Calculations on a C atom (bonded to O and Mo, and to Ti of the surface) of intact adsorbed Mo(CO)6 on clean (100)-oriented TiN surface (coverage 0.86 per nm²) with r²SCAN on r²SCAN+rVV10 geometries yield an atoms-in-molecules (AIM) charge on C in the ground state of 0.41 e, a Q_Bader of C (final state, incl. core-hole charge) of -0.29 e and a Bader electrons gained by the adsorbate upon core-hole creation (overestimates the charge transfer) of 1.09. Calculations on a C atom (in C3H9Si; bonded to 3 H and Si; one of 3 alike) of reacted SiMe3Cl (split into C3H9Si (on O) and Cl (on Zn)) on bare amorphous InGaZnO4 (coverage 0.86 per nm²) with r²SCAN on r²SCAN+rVV10 geometries (remark: one small patch, and a learned potential made the glass; other products may be lower) yield an atoms-in-molecules (AIM) charge on C in the ground state of -0.77 e, a Q_Bader of C (final state, incl. core-hole charge) of -1.42 e, a Bader electrons gained by the adsorbate upon core-hole creation (overestimates the charge transfer) of 0.11 and an initial-state C 1s CLS range over like atoms (max − min) of 0.21 eV. Calculations on a C atom (in C2F3O2; bonded to 3 F and C) of reacted CF3COOH (split into C2F3O2 (on Al) and H (on O)) on amorphous Al2O3 with 7.2 OH per nm² (coverage 0.90 per nm²) with r²SCAN on r²SCAN+rVV10 geometries (remark: one small patch, and a learned potential made the glass; the surface is metastable, as it has a lower form; other products may be lower) yield an atoms-in-molecules (AIM) charge on C in the ground state of 1.87 e, a Q_Bader of C (final state, incl. core-hole charge) of 0.94 e and a Bader electrons gained by the adsorbate upon core-hole creation (overestimates the charge transfer) of 0.08. Calculations on a C atom (in CH3; bonded to 3 H, and to 3 Mo of the surface) of the adsorbed product of the step Pt(MeCp)Me3 → Pt(MeCp)Me2* + Me* on adsorbate-free Mo(110) (coverage 0.89 per nm²) with r²SCAN on r²SCAN+rVV10 geometries (remark: the product may have lower forms) yield an atoms-in-molecules (AIM) charge on C in the ground state of -0.62 e, a Q_Bader of C (final state, incl. core-hole charge) of -1.29 e and a Bader electrons gained by the adsorbate upon core-hole creation (overestimates the charge transfer) of 0.70. With r²SCAN on r²SCAN+rVV10 geometries, we obtain for a C atom (bonded to 2 C and N) of intact adsorbed aniline on clean m-HfO2(-111) (coverage 0.76 per nm²) an atoms-in-molecules (AIM) charge on C in the ground state of 0.23 e, a Q_Bader of C (final state, incl. core-hole charge) of -0.89 e and a Bader electrons gained by the adsorbate upon core-hole creation (overestimates the charge transfer) of 0.15. With r²SCAN on r²SCAN+rVV10 geometries, we obtain for a C atom (bonded to 3 H and Si; C-Si 1.85 Å) of intact adsorbed SiMe3(NMe2) on dehydrated amorphous SiO2 surface exposing strained silicon atoms and bearing 1.4 free OH groups per square nanometer (coverage 0.69 per nm²) (remark: one small patch, and a learned potential made the glass; the surface is metastable, as it has a lower form) an atoms-in-molecules (AIM) charge on C in the ground state of -0.77 e, a Q_Bader of C (final state, incl. core-hole charge) of -1.46 e and a Bader electrons gained by the adsorbate upon core-hole creation (overestimates the charge transfer) of 0.07. Calculations on a C atom (bonded to O and Co, and to Ir of the surface) of intact adsorbed CoCp(CO)2 on Ir(111), with a quarter layer of O in fcc hollows (2×2) (coverage 0.98 per nm²) with r²SCAN on r²SCAN+rVV10 geometries (remark: partly dissociated, with a bond stretched by over 18%; at best metastable, as a reacted form is lower; a bond of the surface opens) yield an atoms-in-molecules (AIM) charge on C in the ground state of 0.89 e, a Q_Bader of C (final state, incl. core-hole charge) of 0.20 e and a Bader electrons gained by the adsorbate upon core-hole creation (overestimates the charge transfer) of 1.04. Calculations on a C atom (bonded to 3 H and C; 2.4 Å above the adsorbate-free surface's top heavy atom) of intact adsorbed Si(OEt)4 on Ru(0001)-(2×2) with 0.25 ML of O in hcp sites (coverage 0.99 per nm²) with r²SCAN on r²SCAN+rVV10 geometries (remark: the hole is probably overscreened in this small cell) yield a Q_Bader of C (final state, incl. core-hole charge) of -1.13 e and a Bader electrons gained by the adsorbate upon core-hole creation (overestimates the charge transfer) of 0.29. Calculations on a C atom (in C7H5CoO2; bonded to O and Co) of reacted CoCp(CO)2 (inserted into a surface Si-Si bond) on silicon (100) surface in the 2×1 reconstruction with one fluorine atom bonded to each dimer atom (coverage 0.85 per nm²) with r²SCAN on r²SCAN+rVV10 geometries (remark: other products may be lower) yield an atoms-in-molecules (AIM) charge on C in the ground state of 0.98 e. With r²SCAN on r²SCAN+rVV10 geometries, we obtain for a C atom (bonded to 3 H and C; one of 2 alike) of intact adsorbed tricarbonyl(2,3-dimethylbutadiene)ruthenium on clean (110)-oriented RuAl surface (coverage 1.00 per nm²) (remark: at best metastable, as a reacted form is lower; the hole is probably overscreened in this small cell; a charge-transfer final state, so the main line may lie higher) a Q_Bader of C (final state, incl. core-hole charge) of -1.12 e and a Bader electrons gained by the adsorbate upon core-hole creation (overestimates the charge transfer) of 0.77. Calculations on a C atom (bonded to H and 2 N) of gaseous imidazole (isolated molecule) with r²SCAN on r²SCAN+rVV10 geometries yield an atoms-in-molecules (AIM) charge on C in the ground state of 1.05 e and a Q_Bader of C (final state, incl. core-hole charge) of -0.22 e. Calculations on a C atom (bonded to 3 H and Al, and to Co of the surface) of intact adsorbed AlMe3 on Si-terminated bare CoSi2(111) surface (outermost trilayer Si-Co-Si) (coverage 0.91 per nm²) with r²SCAN on r²SCAN+rVV10 geometries (remark: at best metastable, as a reacted form is lower) yield an atoms-in-molecules (AIM) charge on C in the ground state of -0.56 e, a Q_Bader of C (final state, incl. core-hole charge) of -1.28 e and a Bader electrons gained by the adsorbate upon core-hole creation (overestimates the charge transfer) of 0.56. With r²SCAN on r²SCAN+rVV10 geometries, we obtain for a C atom (in CH3; bonded to 3 H, and to Si of the surface) of reacted AlMe3 (split into C2H6AlF (with F from the slab, with no bond to the surface) and CH3 (on Si)) on β-Si3N4(0001) with 6.0 F and 6.0 NH per nm² (coverage 0.67 per nm²) (remark: other products may be lower) an atoms-in-molecules (AIM) charge on C in the ground state of -0.77 e, a Q_Bader of C (final state, incl. core-hole charge) of -1.45 e and a Bader electrons gained by the adsorbate upon core-hole creation (overestimates the charge transfer) of 0.23. With r²SCAN on r²SCAN+rVV10 geometries, we obtain for a C atom (in CH3O; bonded to 3 H and O) of reacted MeOH (split into CH3O (on Al) and H (on N)) on bare AlN(10-10) (coverage 1.08 per nm²) (remark: other products may be lower) an atoms-in-molecules (AIM) charge on C in the ground state of 0.57 e, a Q_Bader of C (final state, incl. core-hole charge) of -0.55 e and a Bader electrons gained by the adsorbate upon core-hole creation (overestimates the charge transfer) of 0.11. With DFT (r2SCAN), we obtain for C_N at the inversion domain boundary with the IDB* structure on the (10-10) plane in InN [P63mc, No. 186] (charge -1) a Bader charge on C at the site closest to the fault plane of -1.53 e, a nearest-neighbour distance of C at the site closest to the fault plane of 2.13 Å, a Bader charge of C far from the fault of -1.51 e and a nearest-neighbor distance of C far from the fault of 2.147 Å. Calculations on a C atom (in C3H10AlN; bonded to 3 H and N; one of 3 alike) of reacted AlH3(NMe3) (split into C3H11AlN (on Ni and Si) and H (on Si)) on bare NiSi(010), in the setting Pnma, whose b is the shortest axis (coverage 0.89 per nm²) with r²SCAN on r²SCAN+rVV10 geometries (remark: the thin slab distorts; the surface is metastable, as it has a lower form; other products may be lower; the hole is probably overscreened in this small cell) yield a Q_Bader of C (final state, incl. core-hole charge) of -0.84 e and a Bader electrons gained by the adsorbate upon core-hole creation (overestimates the charge transfer) of 0.51.